Calculated properties

- niobium diboride (P6/mmm), one added atom of manganese, kick-out configuration on an B site: r²SCAN local magnetic moment on Mn 0 μB, V_rel 17.7 Å^3, shortest manganese-boron distance 1.92 Å
- surface step SiCl₄* → SiCl₃* + Cl* on the Ni termination of δ-Ni₂Si(100) (cell axes b < a < c) covered beforehand with 2.9 CH₂CHCH₂ per nm², slab cell with a surface area of 1.05 nm²: harmonic transition-state theory on RPBE//rev-vdW-DF2 (remark: the layer rearranges into a higher form than its reference, and a lower one may exist; may be too fast, as any rise to the separated fragments isn't counted; the reactant is unbound in this method, so this means little) log10(kf/s⁻¹) at 200 °C -7.8, log10(kf/s⁻¹) at 300 °C -4.4, log10(kf/s⁻¹) at 400 °C -2.0
- normal-density amorphous SiO₂ generated by bond switching, one HF molecule, solute at rest in its lowest-energy site in one amorphous cell, centred 2.6 Å from the nearest atom of the solute-free host, minimum solute–host separation r(H–O) = 1.66 Å: r2SCAN+rVV10 (remark: the glass is a bond-switching model) highest harmonic frequency of the guest (host atoms fixed) 3490 cm^-1, 2nd highest harmonic frequency of the guest (host atoms fixed) 750 cm^-1, 3rd highest guest harmonic frequency in the frozen-host approximation 670 cm^-1, 4th highest harmonic frequency from the guest-only partial Hessian 210 cm^-1, 5th highest harmonic frequency from the guest-only partial Hessian 110 cm^-1, 6th highest harmonic frequency from the guest-only partial Hessian 70 cm^-1
- half a monolayer of O in threefold-hollow sites on W(110), 2×1, band of the W-O stretch of O bonded to Hf and two W (one mode per cell) at the reacting site after the step HfCl4 → HfCl3* + Cl*, 1.1 nm² per periodic cell: rev-vdW-DF2 (remark: such values missed their lab check in r2SCAN+rVV10; the product may have lower forms) ω_harm 408 cm^-1
- amorphous indium-gallium oxide (3:1 In:Ga), O atom (bonded to 2 In and 1 Ga; 3.18 Å from the defect) at an O vacancy (charge 0; the missing O was bonded to 4 In; nearest metals In at 1.7 Å, In at 2.3 Å, In at 2.6 Å, In at 2.7 Å and Ga at 2.9 Å): r²SCAN (remark: not checked against measurements; a learned potential made the glass; it may ionize in a larger cell; with the core hole its sign may differ) initial-state contribution to the O 1s binding energy shift from the average over O atoms in the defect-free film -0.13 eV, ΔEB(O 1s, initial state) with respect to the same site in the defect-free cell 0.12 eV
- amorphous Y2Si2O7, one He atom, at one cell's bottleneck, in a ring of 2 Y, 2 Si and 4 O atoms, centred 1.67 Å from the nearest atom of the undisturbed glass, closest contact He to O 2.11 Å: rev-vdW-DF2 on r2SCAN+rVV10 geometries (remark: not checked against measurements; a learned potential made the glass) ETS − E_gas for permeation (TS: highest point of the easiest path through the glass, gas: free-gas reference state) 1.38 eV, migration barrier from the lowest-energy site to the highest saddle point on the most favorable path through the glass 1.34 eV
- a Ga vacancy near the interface of HfO2 on GaAs(110), 3.3 Å into the GaAs from interface 2, the lower (110) face of GaAs against HfO2, at a site bonded to 4 As: HSE (remark: one site in one model; shallow levels aren't counted; the defect moves or rebonds away from this site) stable charge state at the VBM of GaAs 3 e, most stable defect charge when the Fermi energy is at the bottom of the GaAs conduction band -3 e
- unsaturated bond on a Ga atom bonded to three N atoms, close to the interface of SiO₂ on the polar faces of GaN, 0.7 Å into the GaN from interface 1, the Ga face, (0001), of GaN against SiO2, total charge 0, reaction: among the atoms of Ga-F + H2O, a step that breaks Ga-O, Ga-F and O-H and forms Ga-O, Ga-O and F-H: HSE06 + transition-state theory with a kT/h prefactor (remark: one path at one site in one model; a more direct path may be much lower; an end point may not be fully relaxed; may include a change elsewhere in the stack; not checked against measurements) log10 of the ZPE-corrected forward rate constant in s⁻¹ at 125 °C -4.9, log10 of the ZPE-corrected forward rate constant in s⁻¹ at 400 °C 2.6